DFT results

When HfZrTa4Al2C8 [P1, #1] is calculated with r²SCAN, the cell volume per atom is 11.2 Å^3/atom.
We ran r²SCAN on Nb4CoRu3Al2 [C2, #5] and found that its cell volume per atom is 15.8 Å^3/atom.
We ran PET-OMat-S (machine-learned potential) on Au6CuAl2 [Fmmm, #69] and found that its cell volume per atom is 16.5 Å^3/atom.
We ran r²SCAN on K2TeI3Br [Fmm2, #42] and found that its cell volume per atom is 42.7 Å^3/atom.